* InGa3S4 in P3m1, biaxially strained by +2% in the (0001) plane: rev-vdW-DF2 volume 23.6 Å³/atom
* LaAlS3 in I-4m2: PBEsol (remark: doubtful) hole mass (harmonic mean over directions) 1.188 m_e
* MgMn6Sn6 in P6/mmm, collinear AFM, moments changing sign from one (10-11) plane to the next: PBE (remark: doubtful: it includes the strain energy of another functional's geometry) energy relative to the ferromagnetic start 75.52 meV per Mn atom
* NiFePBr, two-dimensional structure, uniaxial strain ε_yy = +1.6%, y in-plane and ⊥ shortest lattice vector: LDA lowest optical phonon at the zone centre (negative if imaginary) 93.44 cm⁻¹